Calculated properties

r2SCAN predicts that Sr3Ga2S6 (C2/c) has a stiffness matrix element C46 of -4.1 GPa.